formula, symmetry, case, method, remark, result
substitutional In at the Ni site 0.5 Å below the Ni/Si-terminated NiSi(111) surface, -, indices refer to a cell with b < a < c, rev-vdW-DF2, "this method missed its lab check on pure metals; a host atom moved far off its site; reference state: metastable, as a structure with a displaced host atom lies over 1 eV lower", segregation energy E_seg with respect to the same type of site at a depth of 4.0 Å (negative if this site is favoured) -2.93 eV
platinum, Fm-3m, tellurium on a platinum site at a coherent twin boundary (CTB) on (111), PBEsol on r²SCAN geometries, not checked against measurements, segregation energy at the site closest to the fault plane (negative = bound) -0.147 eV
iridium, Fm-3m, Ge_Ir at the unstable stacking fault along the 1/6[11-2] slip path on (111), RPBE on r²SCAN geometries, not checked against measurements, segregation energy at the site closest to the fault plane (negative = bound) -0.256 eV
gallium monoarsenide, F-43m, "Sb substituting for As at the (110) antiphase boundary, after shear displacement parallel to the boundary plane, starting from the ideal structure, defect charge q = 0", PBEsol on rescaled r²SCAN geometries (VASP), not checked against measurements; the reference site may not be converged, segregation energy at the site closest to the fault plane (negative = bound) -0.174 eV
carborundum, P6_3mc, "one Pb atom replacing one Si atom at the (3,1)-type single Shockley SF on (0001), polytype 4H, Zhdanov numbers along the outward normal of the Si face, net charge 0", PBEsol on rescaled r²SCAN geometries (VASP), not checked against measurements, "stacking-fault segregation energy (site closest to the fault plane, bulk h-site reference, negative if favorable) 0.048 eV; segregation energy at the most stable site near the fault (relative to the bulk hexagonal site, negative if bound) -0.001 eV"
TiN, Fm-3m, Ru on Ti's site at the top of the slip by 1/2[1-10] on (110), r2SCAN meta-GGA, not checked against measurements; the reference site may not be converged, segregation energy at the site closest to the fault plane (negative = bound) -0.996 eV
ruthenium monoaluminide, Pm-3m, tantalum replacing aluminum at the fault corresponding to the peak of the [001](110) GSFE curve, r2SCAN meta-GGA, "not checked against measurements; the reference site may not be converged; this method probably overstates the magnetism; the straight path's top, though a path that relaxes sideways is lower", "segregation energy at the site closest to the fault plane (negative = bound) 0.911 eV; E_seg at the most stable site near the fault, negative for binding -0.007 eV"
elemental rhodium, Fm-3m, chromium on a rhodium site at a coherent twin boundary (CTB) on (111), PBEsol on r²SCAN geometries, not checked against measurements; this method finds another magnetic state, "segregation energy at the site closest to the fault plane (negative = bound) -0.056 eV; E_seg at the most stable site near the fault, negative for binding -0.069 eV"
metallic silver, Fm-3m, Hf_Ag at the unstable stacking fault along the 1/6[11-2] slip path on (111), r2SCAN meta-GGA, not checked against measurements, "segregation energy at the site closest to the fault plane (negative = bound) 0.020 eV; E_seg at the most stable site near the fault, negative for binding 0.002 eV; change in fault energy per 1% of sites, estimated for a dilute random solid solution 1.7 mJ/m²"
carbon, Fd-3m, "tin on a carbon site at a coherent twin boundary (CTB) on (111), charge state 0", PBEsol on r²SCAN geometries, not checked against measurements, segregation energy at the site closest to the fault plane (negative = bound) -0.470 eV
elemental ruthenium, Fm-3m, gallium on a ruthenium site at a coherent twin boundary (CTB) on (111), PBEsol on r²SCAN geometries, not checked against measurements; the reference site may not be converged, "segregation energy at the site closest to the fault plane (negative = bound) 0.134 eV; E_seg at the most stable site near the fault, negative for binding -0.064 eV"
zinc monoselenide, F-43m, "mercury on a zinc site at a coherent twin boundary (CTB) on (111), rotation twin, q = 0", HSE06 on r²SCAN geometries, not checked against measurements, segregation energy at the site closest to the fault plane (negative = bound) -0.011 eV
AlN, P63mc, "Se on N's site at the prismatic stacking fault on (11-20), with a shift of 1/2[1-101], charge +1", HSE06 on r²SCAN geometries, not checked against measurements, segregation energy at the site closest to the fault plane (negative = bound) -0.606 eV
gallium(III) antimonide, F-43m, "Li interstitial at the (111) coherent twin boundary, rotation twin, q = +1", r2SCAN meta-GGA, not checked against measurements, "minimum segregation energy over sites in the planar fault, for the side of the polar fault on which the defect has the lower energy, negative if bound to the fault -0.012 eV"
gallium mononitride, P6_3mc, "arsenic on the gallium site at the (10-10) inversion domain boundary (IDB*), charge state 0", PBEsol on r²SCAN geometries, not checked against measurements, segregation energy at the site closest to the fault plane (negative = bound) -0.364 eV
indium monoarsenide, F-43m, "beryllium on an indium site at a coherent twin boundary (CTB) on (111), rotation twin, q = -1", PBEsol on r²SCAN geometries, not checked against measurements, "dopant segregation energy at the site closest to the fault plane, taken from the side of the polar fault with the lower dopant energy, negative values meaning segregation is favored 0.036 eV; minimum segregation energy over sites near the planar fault, for the side of the polar fault on which the defect has the lower energy, negative if bound to the fault 0.001 eV"
copper, Fm-3m, Be_Cu at the (111) extrinsic stacking fault, r2SCAN meta-GGA, not checked against measurements, "segregation energy at the site closest to the fault plane (negative = bound) -0.012 eV; E_seg at the most stable site near the fault, negative for binding -0.036 eV"
substitutional C at the Co site 3.0 Å below the Co/Si-terminated CoSi(100) surface, -, carbon relaxes away from the ideal site, rev-vdW-DF2, "this method missed its lab check on pure metals; metastable, as the impurity lies lower away from the site; reference state: run without spin, though it may be magnetic", segregation energy E_seg with respect to the same type of site at a depth of 4.3 Å (negative if this site is favoured) -0.97 eV
aluminum monophosphide, F-43m, "Ge_P at the (111) intrinsic stacking fault, charge state -1", HSE06 on r²SCAN geometries (VASP), not checked against measurements; uncertain by about 0.005 eV from the potential step across the fault, "dopant segregation energy at the site closest to the fault plane, taken from the side of the polar fault with the lower dopant energy, negative values meaning segregation is favored 0.009 eV; minimum segregation energy over sites near the planar fault, for the side of the polar fault on which the defect has the lower energy, negative if bound to the fault -0.011 eV"
Mo, Im-3m, Ru on Mo's site at the top of the slip by 1/2[11-1] on (112), r2SCAN meta-GGA, not checked against measurements, segregation energy at the site closest to the fault plane (negative = bound) -0.683 eV
titanium disilicide, Fddd, "Zr substituting for Ti at the (001) stacking fault, 1/4[110] shift, indexed in the cell with c > a > b", RPBE on r²SCAN geometries, not checked against measurements, "segregation energy at the site closest to the fault plane (negative = bound) -0.043 eV; E_seg at the most stable site near the fault, negative for binding -0.063 eV"
zinc monoxide, P6_3mc, "fluorine on the oxygen site at the (10-10) inversion domain boundary (IDB*), charge state +1", HSE06 on r²SCAN geometries, not checked against measurements, segregation energy at the site closest to the fault plane (negative = bound) -0.151 eV
Os, P63/mmc, Ga on Os's site at the I2 stacking fault on (0001), RPBE on r²SCAN geometries, not checked against measurements; the reference site may not be converged, segregation energy at the site closest to the fault plane (negative = bound) -0.594 eV
nickel monoaluminide, Pm-3m, "Pd substituting for Al at the (110) antiphase boundary, 1/2[1-11] translation, with the structure then moved off ideal parallel to the fault plane", r2SCAN meta-GGA, not checked against measurements; the reference site may not be converged, segregation energy at the site closest to the fault plane (negative = bound) -0.290 eV
one N atom filling a single Cu vacancy 1.0 Å beneath the Al-terminated (001) facet of CuAl2 (θ), -, nitrogen relaxes away from the ideal site, rev-vdW-DF2, "this method missed its lab check on pure metals; metastable, as a structure with a displaced host atom lies lower; reference state: metastable, as the impurity lies lower away from the site", segregation energy E_seg with respect to the same type of site at a depth of 3.5 Å (negative if this site is favoured) -0.78 eV
Hf filling a single Ni vacancy 0.7 Å beneath the δ-Ni2Si(100) surface with Ni termination, -, indices refer to a cell with b < a < c, rev-vdW-DF2, "this method missed its lab check on pure metals; reference state: a whole plane shifted sideways, so it may depend on the slab's size", segregation energy E_seg with respect to the same type of site at a depth of 3.8 Å (negative if this site is favoured) -0.35 eV
substitutional Sc at the Co site 0.7 Å below the Si-terminated CoSi2(111) surface, -, scandium relaxes away from the ideal site, RPBE on rescaled rev-vdW-DF2 geometries, "the same calculation in rev-vdW-DF2 missed its lab check on pure metals; the thin clean slab is slightly more stable with its upper planes slid; metastable, as a structure with a displaced host atom lies lower; reference state: a host atom moved far off its site", segregation energy E_seg with respect to the same type of site at a depth of 3.8 Å (negative if this site is favoured) -1.12 eV
substitutional N at the Ir site 0.6 Å below the Si-terminated IrSi(011) surface, -, "lattice parameters b < a < c, N moves off the lattice site on relaxation", rev-vdW-DF2, "this method missed its lab check on pure metals; reference state: a whole plane shifted sideways, so it may depend on the slab's size", segregation energy E_seg with respect to the same type of site at a depth of 3.5 Å (negative if this site is favoured) -0.25 eV
Zr, P63/mmc, interstitial H at the I2 stacking fault on (0001), r2SCAN meta-GGA, not checked against measurements, "E_seg at the most favorable fault site, negative for attraction to the fault -0.211 eV"
scandium trialuminide, Pm-3m, "Ga substituting for Sc at the (111) superlattice intrinsic stacking fault (SISF), 1/3[-1-12] translation across the fault plane", r2SCAN meta-GGA, not checked against measurements, "segregation energy at the site closest to the fault plane (negative = bound) -0.424 eV; change in fault energy per 1% of sites, estimated for a dilute random solid solution -7.7 mJ/m²"
zinc telluride, F-43m, "S_Te at the (111) intrinsic stacking fault, charge state 0", HSE06 on r²SCAN geometries, not checked against measurements, "segregation energy at the site closest to the fault plane (negative = bound) 0.013 eV; E_seg at the most stable site near the fault, negative for binding 0.006 eV"
moly disilicide, I4/mmm, "Sb substituting for Si at the (110) stacking fault, 1/4[1-11] translation across the fault plane", r2SCAN meta-GGA, not checked against measurements, "segregation energy at the site closest to the fault plane (negative = bound) 0.345 eV; E_seg at the most stable site near the fault, negative for binding 0.039 eV"